Calculated properties

With PET-OMat-S (machine-learned potential), we obtain for CaTiB4C4 (P4/m) (-2% biaxial strain in the (001) plane) an energy relative to the unstrained cell of 18.11 meV/atom and a mean in-plane stress, positive in tension of -16.01 GPa.
With MACE-MPA-0 (machine-learned potential), we obtain for LaTiO2Se (P4/mmm) an energy of formation of -2.41 eV per atom.